Simulation summary

Task: estimate the LDA result for GaAlAsSb (space group P3m1, trigonal) (biaxial ε_∥ = +1%, (0001) plane).
Answer: unit-cell edge length a 4.157 angstrom, c lattice constant 6.760 angstrom, mass per unit volume 4.815 g cm⁻³, average nearest-neighbor distance 2.494 angstrom, shortest Ga nearest-neighbour distance 2.444 angstrom and largest Ga–ligand distance in the first coordination shell 2.581 angstrom